Calculated properties

crystal	symmetry	method	result
orthorhombic titanium ruthenium oxide TiRuO4	Cmmm	r2SCAN meta-GGA	D_calc 5.59 g/cc; E_coh 5.92 eV/atom; D(E_F) 0.104 per eV per atom
tetragonal thallium bismuth sulfide TlBiS4	P4/nbm	vdW-DF3-opt2	ΔH_f -0.28 eV/atom
monoclinic ordered Cu2Cd0.5Zn0.5O4	P2/c	Boltzmann equation in r²SCAN	off-diagonal fraction κ_OD/κ_L at 300 K (BTE, r2SCAN) 27.86 %; max-to-min anisotropy ratio of the phonon thermal conductivity at 300 K from r²SCAN BTE calculations 1.32; lowest directional κ_L at 300 K (r2SCAN, phonon BTE) 1.94 W/m·K; average relative linewidth ⟨Γ/ω⟩ at 300 K from the r2SCAN phonon Boltzmann equation 3.76 %; average lattice thermal conductivity at 300 K from the Boltzmann transport equation with r2SCAN 2.23 W/m·K
LaAcAl2O6	Fm-3m	HSE06 hybrid DFT	ΔH_f -3.42 eV/atom